Calculated properties

Q: What does transition-state theory on HSE06-D3(BJ)//r2SCAN+rVV10 with a ωB97M-V cluster correction give for the etch step (*O)3Si(OH) + HF(g) + HF(g) → (*O)2SiF(OH) + *OH + HF(g) (HF breaking the Si-O back bond, with a second HF as the proton's relay) on α-quartz SiO2(10-10) with a vicinal silanol density of 7.6 nm⁻² (1.31 nm² cell) (remark: r2SCAN+rVV10 missed its lab check on barriers; the products lie above the transition state)?
A: The log base 10 of the per-second reaction rate constant of the adsorbed species at 25 °C is -20.8, the log base 10 of the per-second reaction rate constant of the adsorbed species at 250 °C is -6.9 and the log base 10 of the per-second reaction rate constant of the adsorbed species at 600 °C is 0.4.

Task: estimate the transition-state theory on r2SCAN+rVV10 result for the etch step *Al + *OH + HCl(g) → *Al-Cl + H2O(g) (HCl turning OH into H2O) on hydroxyl-covered α-phase Al2O3(0001), terminal OH 5.1 nm⁻², bridging OH 5.1 nm⁻² (1.37 nm² cell) (remark: not checked against measurements; a barrierless path may exist; a higher saddle may lie on the way; the products lie above the transition state; the saddle covers only a later part of the step).
Answer: log10 of the barrier-crossing rate constant in s⁻¹ from the path's initial state at 25 °C 10.9, log10 of the barrier-crossing rate constant in s⁻¹ from the path's initial state at 250 °C 11.6 and log10 of the barrier-crossing rate constant in s⁻¹ from the path's initial state at 600 °C 11.9

Q: What does transition-state theory on HSE06-D3(BJ)//r2SCAN+rVV10 with a CCSD(T) cluster correction give for the etch step (*N)2(*NH)SnF + HF(g) + H2O(g) → (*N)2SnF2···*NH2 + H2O(g) (HF adding across the Sn-N back bond (to *NH), with H2O as the proton's relay; Sn in place of the reacting Si atom) on (0001) surface of β-Si3N4 terminated by NH2 (6.0 nm⁻²) and NH (6.0 nm⁻²) (1.50 nm² cell) (remark: r2SCAN+rVV10 missed its lab check on barriers; a lower path may exist)?
A: The log base 10 of the per-second reaction rate constant of the adsorbed species at 25 °C is -10.6, the log base 10 of the per-second reaction rate constant of the adsorbed species at 250 °C is -0.9 and the log base 10 of the per-second reaction rate constant of the adsorbed species at 600 °C is 4.2.